First-principles data

We ran PBEsol+SOC on Mg₈PSe₇ [Imma] (mid pair) (remark: doubtful: it includes the strain energy of another functional's geometry) and found that its E(pair) − E(isolated defects) is -0.041 eV.
When a (010)-oriented film of Nb₃MoRu₂ (around 13 Å thick, {110} surface in the parent cubic setting) is calculated with DFT (LDA), the N(E) within ~0.2 eV of EF is 0.815 states/eV per atom.
We ran DFT (PBEsol) on a (100)-oriented surface of AgNbSe₃ [Cmcm] (thickness t = 3.5 Å) and found that its surface energy per unit area is 0.58 J/m2.
When SnPtGe [F4̄3m] is calculated with optB88-vdW, the E_form is -0.23 eV per atom.
When the (110) surface of Hf2MoPd [Fm-3m] (11.5 Å film) is calculated with hybrid DFT (HSE06), the calculated Eg is 0.00 eV.
When a neutral selenium vacancy defect (Vac_Se) (site 4 of 4) in ordered In₀.₆₂₅Ga₀.₃₇₅Se₀.₅S₀.₅ [P1] (32-atom supercell) is calculated with rVV10, the calculated largest energy gap near the Fermi level is 0.373 eV and the calculated energy of the lowest unoccupied state relative to the highest occupied state is 0.373 eV.
We ran DFT (PBEsol) on Sr₃Hg₂SnGe [C2/c] and found that its E_form is -0.56 eV per atom.
We ran DFT (PBEsol) on Ba4Sr2O5N [C2/c] (far pair) and found that its total magnetization of the cell is 2 Bohr magnetons, its largest local magnetic moment (spin contribution) is 0.771 Bohr magnetons and its E(pair) − E(isolated defects) is -0.076 eV.